Hf5Se4 (I4/m, no. 87) by SevenNet-l3i5 (machine-learned potential) → E_form -1.01 eV/atom
SrAuSn2 (Cmcm, no. 63) by LDA (remark: doubtful: it includes the strain energy of another functional's geometry) → E_form -0.62 eV/atom
Nb2Pd (Fmmm) by rVV10 → E_form -0.23 eV/atom
GdAu6Si2 (P4/mmm, no. 123) by SevenNet-l3i5 (machine-learned potential) → E_form -0.31 eV/atom
YCr3Ni2 (P6/mmm) by PBEsol → E_form 0.10 eV/atom
InGa4As3Bi2 (R3m, no. 160) by TM (remark: doubtful: it includes the strain energy of another functional's geometry) → E_form -0.05 eV/atom
PbSn2ZnSe4 (P2/m, no. 10) by HSE06 (remark: doubtful: it includes the strain energy of another functional's geometry) → E_form -0.42 eV/atom
Sc5AsS4 (Immm, no. 71) by HSE06 → E_form -1.95 eV/atom
CrCo3 (P63/mmc, no. 194) by LDA (remark: doubtful: it includes the strain energy of another functional's geometry) → E_form -0.11 eV/atom
In5Ga2ScN8 (P3m1, no. 156) by MACE-MPA-0 (machine-learned potential) → E_form -0.27 eV/atom
YGaO3 (P4mm, no. 99) by r2SCAN+D3(BJ) → E_form -2.93 eV/atom
Ta2Co3Al (Cmmm, no. 65) by MACE-MPA-0 (machine-learned potential) → E_form -0.28 eV/atom